Formula; Symmetry; Method; Result
SrZnIn; P6_3/mmc; DFT (r2SCAN); "unscreened Drude ħω_p 4.81 eV; lowest of the three principal unscreened plasma energies 4.03 eV; ħω of the lowest plasmon 10.81 eV; −ε′/ε″ (633 nm) 0.90; solar absorptance of an opaque sample 38 %; VLT (10 nm film) 46 %"
Sc8Ru2Pd; Imm2; DFT (r2SCAN); "elastic stiffness C11 111 GPa; elastic stiffness C12 69.1 GPa; elastic stiffness C13 65.3 GPa; elastic stiffness C22 126 GPa; elastic stiffness C23 74.3 GPa; elastic stiffness C33 141 GPa"
GeSi2H; P-3m1; r2SCAN+rVV10; "electron density-of-states effective mass 2.0 m0; effective DOS Nc (T = 300 K) 7.2e+19 per cm³; energy separation to the next conduction band 0.18 eV; mh 0.44 m0; valence-band density-of-states effective mass 1.4 m0; Nv at 300 K 4e+19 per cm³"
Fr2SeO3; P-3m1; hybrid DFT (HSE06); calculated E_gap 5.3 eV
CrTh2N3; Immm; DFT (r2SCAN); "N 2p PDOS per atom integrated over occupied states 4.0; occupied N 2p band center relative to the Fermi level -3.86 eV"
LaPtIn2; Cmcm; DFT (r2SCAN); "average QTAIM atomic volume of La 23.1 Å3; average QTAIM atomic volume of Pt 26.6 Å3; average QTAIM atomic volume of In 22.7 Å3"
DyCuSi; P6_3/mmc; DFT (r2SCAN); "lightness in the CIE L*a*b* color space 76; a* 6; b* (CIELAB color) 22; CIE 1976 a,b chroma 23"
Na3AgBr4; Pm-3m; r2SCAN+rVV10; "shortest Ag–Br bond length 2.92 Å; shortest Na–Br bond length 2.92 Å"
Sc3Mg; P6_3/mmc; DFT (r2SCAN); average interband contribution to Im(ε) in the 800–2500 nm range 31
PdCu4; P4_2/m; DFT (r2SCAN); average interband contribution to Im(ε) in the 800–2500 nm range 23
Nb2IrB2; Immm; DFT (r2SCAN); "absorption cross section per unit volume of a small sphere in water from 400 to 700 nm 13 μm²/μm³; absorption cross section per unit volume of a small sphere in water from 700 to 1350 nm 4.2 μm²/μm³"
Mg3Ru; Pmmn; DFT (r2SCAN); "elastic stiffness C44 16.9 GPa; elastic stiffness C55 52.1 GPa; elastic stiffness C66 34.6 GPa"